DFT results

monoclinic InAuCa4 (C2/c, no. 15) | DFT-r2SCAN | absorption of a small sphere in water (400 to 700 nm): 50 μm²/μm³ | absorption of a small sphere in water (700 to 1350 nm): 6.4 μm²/μm³
Ca5Au3 (I4/mcm) | DFT-r2SCAN | absorption of a small sphere in water (400 to 700 nm): 57 μm²/μm³ | absorption of a small sphere in water (700 to 1350 nm): 4.9 μm²/μm³
orthorhombic Ru2ScSiC (Cmcm, no. 63) | DFT-r2SCAN | absorption of a small sphere in water (400 to 700 nm): 14 μm²/μm³ | absorption of a small sphere in water (700 to 1350 nm): 5.9 μm²/μm³
tetragonal Ru2MgGe2 (P4/mbm, no. 127) | DFT-r2SCAN | absorption of a small sphere in water (400 to 700 nm): 17 μm²/μm³ | absorption of a small sphere in water (700 to 1350 nm): 6.9 μm²/μm³
monoclinic V3Ta2P2 (C2/m, no. 12) | DFT-r2SCAN | absorption of a small sphere in water (400 to 700 nm): 12 μm²/μm³ | absorption of a small sphere in water (700 to 1350 nm): 4.2 μm²/μm³
tetragonal ZnPd7 (I4/mmm, no. 139) | DFT-r2SCAN | absorption of a small sphere in water (400 to 700 nm): 16 μm²/μm³ | absorption of a small sphere in water (700 to 1350 nm): 3.4 μm²/μm³
tetragonal AuYLa (P4/nmm, no. 129) | DFT-r2SCAN | absorption of a small sphere in water (400 to 700 nm): 21 μm²/μm³ | absorption of a small sphere in water (700 to 1350 nm): 5.3 μm²/μm³
orthorhombic PtMg5 (Cmcm, no. 63) | DFT-r2SCAN | absorption of a small sphere in water (400 to 700 nm): 13 μm²/μm³ | absorption of a small sphere in water (700 to 1350 nm): 2.0 μm²/μm³
tetragonal PtFe3 (I4/mmm, no. 139) | DFT-r2SCAN | absorption of a small sphere in water (400 to 700 nm): 15 μm²/μm³ | absorption of a small sphere in water (700 to 1350 nm): 5.1 μm²/μm³
La2Ni2Cu3 (C2/m) | DFT-r2SCAN | absorption of a small sphere in water (400 to 700 nm): 17 μm²/μm³ | absorption of a small sphere in water (700 to 1350 nm): 5.2 μm²/μm³
orthorhombic Ag6YLa5 (Cmmm, no. 65) | DFT-r2SCAN | absorption of a small sphere in water (400 to 700 nm): 27 μm²/μm³ | absorption of a small sphere in water (700 to 1350 nm): 7.6 μm²/μm³
hexagonal PtFe3Hf2 (P63/mmc, no. 194) | DFT-r2SCAN | absorption of a small sphere in water (400 to 700 nm): 13 μm²/μm³ | absorption of a small sphere in water (700 to 1350 nm): 3.4 μm²/μm³
orthorhombic Pt2RhCa2 (Immm, no. 71) | DFT-r2SCAN | absorption of a small sphere in water (400 to 700 nm): 15 μm²/μm³ | absorption of a small sphere in water (700 to 1350 nm): 5.1 μm²/μm³
orthorhombic InMg2Sr (Cmcm, no. 63) | DFT-r2SCAN | absorption of a small sphere in water (400 to 700 nm): 20 μm²/μm³ | absorption of a small sphere in water (700 to 1350 nm): 6.4 μm²/μm³
ScPdAl (Pnma) | DFT-r2SCAN | absorption of a small sphere in water (400 to 700 nm): 20 μm²/μm³ | absorption of a small sphere in water (700 to 1350 nm): 5.0 μm²/μm³
tetragonal AlNi3La2Ge4 (P-4m2, no. 115) | DFT-r2SCAN | absorption of a small sphere in water (400 to 700 nm): 14 μm²/μm³ | absorption of a small sphere in water (700 to 1350 nm): 7.2 μm²/μm³
tetragonal Al3Au4AgCa2 (P-4m2, no. 115) | DFT-r2SCAN | absorption of a small sphere in water (400 to 700 nm): 28 μm²/μm³ | absorption of a small sphere in water (700 to 1350 nm): 3.3 μm²/μm³
2H-NbSe2 (P63/mmc) | r2SCAN+rVV10 | absorption of a small sphere in water (400 to 700 nm): 7.7 μm²/μm³ | absorption of a small sphere in water (700 to 1350 nm): 3.3 μm²/μm³
tetragonal TiRh2Ge (I4/mmm, no. 139) | DFT-r2SCAN | absorption of a small sphere in water (400 to 700 nm): 7.2 μm²/μm³ | absorption of a small sphere in water (700 to 1350 nm): 3.5 μm²/μm³
MnCo (Pm-3m) | DFT-r2SCAN | absorption of a small sphere in water (400 to 700 nm): 8.9 μm²/μm³ | absorption of a small sphere in water (700 to 1350 nm): 8.1 μm²/μm³
monoclinic AlZn6AuBa2 (C2/m, no. 12) | DFT-r2SCAN | absorption of a small sphere in water (400 to 700 nm): 17 μm²/μm³ | absorption of a small sphere in water (700 to 1350 nm): 4.3 μm²/μm³
Ru4Al3Si (P4/mmm) | DFT-r2SCAN | absorption of a small sphere in water (400 to 700 nm): 21 μm²/μm³ | absorption of a small sphere in water (700 to 1350 nm): 7.8 μm²/μm³
cubic Ni4CoTa (F-43m, no. 216) | DFT-r2SCAN | absorption of a small sphere in water (400 to 700 nm): 13 μm²/μm³ | absorption of a small sphere in water (700 to 1350 nm): 3.5 μm²/μm³
rhombohedral palladium monoselenide (R3m, no. 160) | DFT-r2SCAN | absorption of a small sphere in water (400 to 700 nm): 23 μm²/μm³ | absorption of a small sphere in water (700 to 1350 nm): 4.7 μm²/μm³
hexagonal CoHf6Sb2 (P-62m, no. 189) | DFT-r2SCAN | absorption of a small sphere in water (400 to 700 nm): 14 μm²/μm³ | absorption of a small sphere in water (700 to 1350 nm): 4.5 μm²/μm³
tetragonal Bi3GaHf2 (P-4m2, no. 115) | DFT-r2SCAN | absorption of a small sphere in water (400 to 700 nm): 9.6 μm²/μm³ | absorption of a small sphere in water (700 to 1350 nm): 5.3 μm²/μm³
monoclinic RuGe2 (C2/m, no. 12) | DFT-r2SCAN | absorption of a small sphere in water (400 to 700 nm): 6.0 μm²/μm³ | absorption of a small sphere in water (700 to 1350 nm): 1.5 μm²/μm³
orthorhombic Ac3SiSe2 (Immm, no. 71) | r2SCAN+rVV10 | absorption of a small sphere in water (400 to 700 nm): 14 μm²/μm³ | absorption of a small sphere in water (700 to 1350 nm): 13 μm²/μm³
orthorhombic AgRh2Sc6 (Immm, no. 71) | DFT-r2SCAN | absorption of a small sphere in water (400 to 700 nm): 19 μm²/μm³ | absorption of a small sphere in water (700 to 1350 nm): 5.2 μm²/μm³
monoclinic RhY6P2Se3 (C2/m, no. 12) | DFT-r2SCAN | absorption of a small sphere in water (400 to 700 nm): 14 μm²/μm³ | absorption of a small sphere in water (700 to 1350 nm): 15 μm²/μm³
orthorhombic AuMg2Y (Cmcm, no. 63) | DFT-r2SCAN | absorption of a small sphere in water (400 to 700 nm): 23 μm²/μm³ | absorption of a small sphere in water (700 to 1350 nm): 4.8 μm²/μm³
VCrCoSi (F-43m) | DFT-r2SCAN | absorption of a small sphere in water (400 to 700 nm): 6.1 μm²/μm³ | absorption of a small sphere in water (700 to 1350 nm): 2.3 μm²/μm³